Simulation summary

## La6PdAu in #139
r2SCAN results
5d orbital population per Au atom (occupied states): 9.5
occupied Au 5d band center relative to the Fermi level: -4.96 eV

## AgTe4Se7 in #8
r2SCAN+rVV10 results
4p orbital population per Se atom (occupied states): 4.4
occupied Se 4p band center relative to the Fermi level: -3.28 eV

## Ti6CrBi2 in #189
r2SCAN results
6p orbital population per Bi atom (occupied states): 3.8
occupied Bi 6p band center relative to the Fermi level: -3.75 eV

## NaInGe2Cl6 in #15
r2SCAN+rVV10 results
3p orbital population per Cl atom (occupied states): 5.4
band center ε_3p − E_VBM of occupied Cl states: -2.61 eV

## C38H34N6O2 in P-1
r2SCAN+rVV10 results
2p orbital population per C atom (occupied states): 2.7
band center ε_2p − E_VBM of occupied C states: -6.02 eV
1s orbital population per H atom (occupied states): 0.6
band center ε_1s − E_VBM of occupied H states: -6.82 eV
2p orbital population per O atom (occupied states): 4.6
band center ε_2p − E_VBM of occupied O states: -4.65 eV

## ThPuO4 in R-3m
r2SCAN+U results
5f orbital population per Pu atom (occupied states): 4.7
band center ε_5f − E_VBM of occupied Pu states: -1.26 eV
2p orbital population per O atom (occupied states): 4.7
band center ε_2p − E_VBM of occupied O states: -2.44 eV

## SrAg2F6 in P21/m
r2SCAN results
4d orbital population per Ag atom (occupied states): 9.3
band center ε_4d − E_VBM of occupied Ag states: -2.07 eV
2p orbital population per F atom (occupied states): 5.7
band center ε_2p − E_VBM of occupied F states: -2.65 eV

## YMnSi in #129
r2SCAN results
4d orbital population per Y atom (occupied states): 2.2
occupied Y 4d band center relative to the Fermi level: -2.11 eV
3d orbital population per Mn atom (occupied states): 5.6
occupied Mn 3d band center relative to the Fermi level: -3.22 eV
3p orbital population per Si atom (occupied states): 3.4
occupied Si 3p band center relative to the Fermi level: -2.77 eV

## ZrZnGe2 in #129
r2SCAN results
4p orbital population per Ge atom (occupied states): 3.0
occupied Ge 4p band center relative to the Fermi level: -3.65 eV

## HfZr2NiIr2Al3 in Amm2
r2SCAN results
5d orbital population per Ir atom (occupied states): 8.0
occupied Ir 5d band center relative to the Fermi level: -3.32 eV
3p orbital population per Al atom (occupied states): 2.4
occupied Al 3p band center relative to the Fermi level: -3.22 eV

## Ti5Ir3 in #123
r2SCAN results
3d orbital population per Ti atom (occupied states): 2.9
occupied Ti 3d band center relative to the Fermi level: -2.24 eV
5d orbital population per Ir atom (occupied states): 8.0
occupied Ir 5d band center relative to the Fermi level: -3.97 eV

## Mn2CrSi in #225
r2SCAN results
3d orbital population per Mn atom (occupied states): 5.7
occupied Mn 3d band center relative to the Fermi level: -3.36 eV
3d orbital population per Cr atom (occupied states): 5.1
occupied Cr 3d band center relative to the Fermi level: -2.71 eV
3p orbital population per Si atom (occupied states): 3.5
occupied Si 3p band center relative to the Fermi level: -4.33 eV

## TaPdGe in #62
r2SCAN results
5d orbital population per Ta atom (occupied states): 4.1
occupied Ta 5d band center relative to the Fermi level: -2.57 eV
4d orbital population per Pd atom (occupied states): 9.2
occupied Pd 4d band center relative to the Fermi level: -4.15 eV
4s orbital population per Ge atom (occupied states): 1.3
occupied Ge 4s band center relative to the Fermi level: -10.09 eV

## Na3Sr2EuBiP2 in #38
r2SCAN+rVV10 results
5d orbital population per Eu atom (occupied states): 1.4
4f orbital population per Eu atom (occupied states): 7.0
band center ε_4f − E_VBM of occupied Eu states: -0.17 eV
6s orbital population per Bi atom (occupied states): 1.7
band center ε_6s − E_VBM of occupied Bi states: -10.92 eV
6p orbital population per Bi atom (occupied states): 4.6

## Nb4SnC2N in #187
r2SCAN results
2p orbital population per C atom (occupied states): 3.2
occupied C 2p band center relative to the Fermi level: -5.01 eV
2p orbital population per N atom (occupied states): 4.1
occupied N 2p band center relative to the Fermi level: -4.92 eV

## Y2CoC4 in #72
r2SCAN results
4d orbital population per Y atom (occupied states): 1.9
occupied Y 4d band center relative to the Fermi level: -3.91 eV
3d orbital population per Co atom (occupied states): 7.7
occupied Co 3d band center relative to the Fermi level: -2.47 eV
2p orbital population per C atom (occupied states): 3.2
occupied C 2p band center relative to the Fermi level: -5.09 eV

## Mg(BC4N4)2·2H2O in I-42d
r2SCAN+rVV10 results
2p orbital population per B atom (occupied states): 2.3
band center ε_2p − E_VBM of occupied B states: -5.28 eV
2p orbital population per C atom (occupied states): 2.5
band center ε_2p − E_VBM of occupied C states: -2.59 eV
2p orbital population per O atom (occupied states): 5.1
band center ε_2p − E_VBM of occupied O states: -2.35 eV

## K2Sn(AsO4)2 in #147
r2SCAN results
4s orbital population per As atom (occupied states): 0.5
band center ε_4s − E_VBM of occupied As states: -8.02 eV
4p orbital population per As atom (occupied states): 1.2
band center ε_4p − E_VBM of occupied As states: -4.12 eV
2p orbital population per O atom (occupied states): 5.0
band center ε_2p − E_VBM of occupied O states: -1.84 eV

## Pa(SO4)2Cl in #164
r2SCAN results
6d orbital population per Pa atom (occupied states): 1.6
band center ε_6d − E_VBM of occupied Pa states: -5.16 eV
5f orbital population per Pa atom (occupied states): 1.5
band center ε_5f − E_VBM of occupied Pa states: -2.78 eV
3p orbital population per S atom (occupied states): 1.2
band center ε_3p − E_VBM of occupied S states: -6.38 eV

## Mg6RuZn12 in #148
r2SCAN results
4d orbital population per Ru atom (occupied states): 8.2
occupied Ru 4d band center relative to the Fermi level: -2.07 eV
3d orbital population per Zn atom (occupied states): 10
occupied Zn 3d band center relative to the Fermi level: -7.63 eV

## Ba2Cu3VS6 in #15
r2SCAN results
3p orbital population per S atom (occupied states): 4.9
band center ε_3p − E_VBM of occupied S states: -3.28 eV

## Ta2Nb2C3 in #12
r2SCAN results
5d orbital population per Ta atom (occupied states): 3.8
4d orbital population per Nb atom (occupied states): 4.1
occupied Nb 4d band center relative to the Fermi level: -3.45 eV
2p orbital population per C atom (occupied states): 3.3
occupied C 2p band center relative to the Fermi level: -4.88 eV

## As4Se2S3 in #15
r2SCAN+rVV10 results
4s orbital population per As atom (occupied states): 1.8
band center ε_4s − E_VBM of occupied As states: -10.76 eV
4p orbital population per As atom (occupied states): 2.8
4p orbital population per Se atom (occupied states): 4.3
band center ε_4p − E_VBM of occupied Se states: -2.88 eV
3p orbital population per S atom (occupied states): 4.4

## LaHfTaIr2 in #119
r2SCAN results
5d orbital population per La atom (occupied states): 2.2
occupied La 5d band center relative to the Fermi level: -2.33 eV
4f orbital population per La atom (occupied states): 0.2
occupied La 4f band center relative to the Fermi level: -2.06 eV
5d orbital population per Hf atom (occupied states): 3.0
occupied Hf 5d band center relative to the Fermi level: -2.77 eV

## GaGeBr5 in #9
r2SCAN+rVV10 results
4p orbital population per Br atom (occupied states): 5.3
band center ε_4p − E_VBM of occupied Br states: -1.99 eV

## Y8Sb4AsSe3 in R-3m
r2SCAN+rVV10 results
4d orbital population per Y atom (occupied states): 2.1
5s orbital population per Sb atom (occupied states): 1.5
occupied Sb 5s band center relative to the Fermi level: -9.83 eV
5p orbital population per Sb atom (occupied states): 3.9
occupied Sb 5p band center relative to the Fermi level: -2.89 eV
4s orbital population per As atom (occupied states): 1.5

## norsethite BaMg(CO3)2 in #167
r2SCAN results
5p orbital population per Ba atom (occupied states): 6.0
band center ε_5p − E_VBM of occupied Ba states: -10.80 eV
2p orbital population per C atom (occupied states): 1.4
band center ε_2p − E_VBM of occupied C states: -6.15 eV
2p orbital population per O atom (occupied states): 4.9
band center ε_2p − E_VBM of occupied O states: -3.33 eV

## Ba3Pt2Ag2Zn4 in #164
r2SCAN results
5p orbital population per Ba atom (occupied states): 6.0
occupied Ba 5p band center relative to the Fermi level: -13.88 eV
5d orbital population per Pt atom (occupied states): 9.5
occupied Pt 5d band center relative to the Fermi level: -2.89 eV
4d orbital population per Ag atom (occupied states): 9.9
occupied Ag 4d band center relative to the Fermi level: -5.16 eV

## ScMnPd6 in #123
r2SCAN results
3d orbital population per Sc atom (occupied states): 1.7
occupied Sc 3d band center relative to the Fermi level: -2.66 eV
3d orbital population per Mn atom (occupied states): 5.4
occupied Mn 3d band center relative to the Fermi level: -3.01 eV
4d orbital population per Pd atom (occupied states): 9.4
occupied Pd 4d band center relative to the Fermi level: -2.71 eV

## Sr2YTcO6 in #14
r2SCAN results
4d orbital population per Y atom (occupied states): 1.3
band center ε_4d − E_VBM of occupied Y states: -4.00 eV
4d orbital population per Tc atom (occupied states): 4.5
band center ε_4d − E_VBM of occupied Tc states: -4.53 eV
2p orbital population per O atom (occupied states): 5.0
band center ε_2p − E_VBM of occupied O states: -3.51 eV

## LaPtZnGa2 in #44
r2SCAN results
5d orbital population per La atom (occupied states): 2.1
occupied La 5d band center relative to the Fermi level: -2.52 eV
4f orbital population per La atom (occupied states): 0.2
occupied La 4f band center relative to the Fermi level: -1.76 eV
5d orbital population per Pt atom (occupied states): 9.0
occupied Pt 5d band center relative to the Fermi level: -3.42 eV

## FrPO2N2H4 in #96
r2SCAN results
3p orbital population per P atom (occupied states): 1.3
band center ε_3p − E_VBM of occupied P states: -5.32 eV
2p orbital population per O atom (occupied states): 5.1
band center ε_2p − E_VBM of occupied O states: -2.01 eV
2p orbital population per N atom (occupied states): 4.4
band center ε_2p − E_VBM of occupied N states: -4.22 eV